* an extra Zr atom in amorphous WN, relaxed from the largest voids, mean over sites: r²SCAN (remark: a learned potential made the glass) atoms-in-molecules (AIM) charge on Zr at the saddle of the easiest diffusion jump 2.13 e, volume assigned to zirconium by Bader partitioning at the transition state of the lowest-activation-energy hop 11.8 Å³, magnetic moment of Zr at the easiest hop's saddle 0.0 μ_B, d_min(Zr–X), X = any atom, at the lowest-energy-barrier saddle point 2.11 Å
* monoclinic ZrO2 (space group P21/c), S on O's site, charge 0, on the O site with 3 Zr at 2.05 to 2.16 Å, atom: Zr with 6 O at 2.05 to 2.35 Å and 1 S at 2.40 Å, 2.4 Å from the defect: r²SCAN ground-state q_Bader(Zr) 2.55 e, Bader charge difference Δq of Zr (defective minus pristine crystal) -0.11 e
* clean (0001) surface of β-Si3N4, Zr atom (bonded to 4 Cl, and to 3 N of the surface) of intact adsorbed ZrCl4, coverage 0.67 per nm²: r2SCAN on r2SCAN+rVV10 geometries (remark: the surface is metastable, as it has a lower form) Bader atomic charge q(Zr) in the electronic ground state 2.41 e
* gold (Au) (space group Fm-3m), substitutional Zr on the Au site at the (111) intrinsic stacking fault: r2SCAN (VASP) net atomic charge of Zr from Bader analysis, site nearest the fault plane 1.9 e, closest zirconium–gold contact at the position nearest the plane of the fault 2.906 Å, off-center displacement of Zr at the site closest to the fault plane 0.01 Å, Bader charge on Zr in the bulk-like region far from the fault 1.9 e, shortest nearest-neighbour distance d(Zr–Au) at a site remote from the fault 2.905 Å, off-center displacement of Zr far from the fault 0.00 Å
* ordered Hf0.5Zr0.5O2 (space group Pc), aluminum replacing hafnium complexed with a hydrogen interstitial, polar orthorhombic phase, Hf and Zr in alternate (001) planes, charge -2: r²SCAN Zr Bader charge (one atom, 2.6 Å from the defect center) 2.58 e, Hf Bader charge (one atom, 2.8 Å from the defect center) 2.64 e, O Bader charge (one atom, 3.0 Å from the defect center) -1.34 e, O Bader charge (one atom, 3.2 Å from the defect center) -1.42 e, average net Bader charge of 2 oxygen atoms at a distance of 3.3 Å from the defect centre -1.36 e, Zr Bader charge (one atom, 3.3 Å from the defect center) 2.65 e
* one Zr atom on free-standing monolayer h-BN with a 21.8° tilt boundary of pentagons and heptagons, with B-B bonds, where it lands from above: r2SCAN+rVV10 Q_B(Zr) 0.61 e, Hirshfeld magnetic moment of Zr 2.86 μ_B, net spin moment 4 μ_B, shortest Zr-N distance 2.45 Å, shortest Zr-B distance 2.52 Å
* one Zr atom on a free-standing octahedral (1T) PtSe2 monolayer missing one Se atom from its upper face, where it lands from below: r2SCAN+rVV10 Q_B(Zr) 1.71 e, Hirshfeld magnetic moment of Zr 0.01 μ_B, net spin moment 2 μ_B, shortest Zr-Se distance 2.45 Å, shortest Zr-Pt distance 3.02 Å
* bixbyite In2O3 (space group Ia-3), Zr on In's site next to a vacancy of In, charge -2, on the In site with 6 O at 2.18 Å and the In site with 6 O at 2.13 to 2.23 Å, atom: Zr with 6 O at 1.98 to 2.26 Å, part of the defect: r²SCAN ground-state q_Bader(Zr) 2.62 e
* o-Hf0.5Zr0.5O2 layer with TiN(111) contacts on both sides and a surplus of 5.6 O atoms per nm², Zr atom (bonded to 8 O at 2.01 to 2.54 Å; 2.7 Å into the orthorhombic Hf0.5Zr0.5O2 from the electrode's outer plane that the polarization points away from) in a stack: r²SCAN (remark: one small model of the interface; the oxide has a head-to-head domain wall) net atomic charge of Zr from Bader analysis of the ground state 2.49 e, electron accumulation on the atom upon its core ionization, counted over bands within approx. 1 eV of the Fermi level 0.72
* copper (Cu) (space group Fm-3m), substitutional Zr on the Cu site at the (111) intrinsic stacking fault: r²SCAN net atomic charge of Zr from Bader analysis, site nearest the fault plane 1.52 e, nearest-neighbour distance of Zr at the site closest to the fault plane 2.62 Å, Bader charge on Zr in the bulk-like region far from the fault 1.51 e, nearest-neighbor distance of Zr far from the fault 2.618 Å, relaxation volume far from the fault 12.0 Å³
* ruthenium aluminide (RuAl) (space group Pm-3m), Ru-site Zr at the (110) generalized stacking fault, at the energy maximum along the [001] slip path,: r²SCAN (remark: this method probably overstates the magnetism) net atomic charge of Zr from Bader analysis, site nearest the fault plane 1.38 e, nearest-neighbour distance of Zr at the site closest to the fault plane 2.619 Å, Bader charge on Zr in the bulk-like region far from the fault 1.33 e, nearest-neighbor distance of Zr far from the fault 2.791 Å
* W (space group Im-3m), Zr on W's site at the top of the slip by 1/2[11-1] on (112): r²SCAN net atomic charge of Zr from Bader analysis, site nearest the fault plane 1.28 e, nearest-neighbour distance of Zr at the site closest to the fault plane 2.782 Å, Bader charge on Zr in the bulk-like region far from the fault 1.29 e, nearest-neighbor distance of Zr far from the fault 2.788 Å, relaxation volume far from the fault 4.2 Å³